Calculated properties

[r2SCAN] cubic Ni₆CuZnN₂ in Pm3̄m (remark: the magnetic order is undecided): net magnetization = 0.09 Bohr magnetons per atom
[r2SCAN+rVV10] trigonal Ti₃S₄ in P3̄m1 (remark: the magnetic order is undecided): net magnetization = 0.00 Bohr magnetons per atom
[HSE06] wadeite-type Rb₂TiSi₃O₉: net magnetization = 0.00 Bohr magnetons per atom
[r2SCAN] tetragonal YFeSi in P4/nmm: net magnetization = 1.00 Bohr magnetons per atom
[r2SCAN] orthorhombic CaPt₃O₆ in Cmmm: net magnetization = 0.00 Bohr magnetons per atom
[HSE06] Al2V2O7 in C2/c (remark: the magnetic order is undecided): net magnetization = 0.18 Bohr magnetons per atom
[r2SCAN] orthorhombic Pa₂SnO₆ in Cmcm: net magnetization = 0.00 Bohr magnetons per atom
[r2SCAN] tetragonal Ra₂SrTi₂O₇ in I4/mmm: net magnetization = 0.00 Bohr magnetons per atom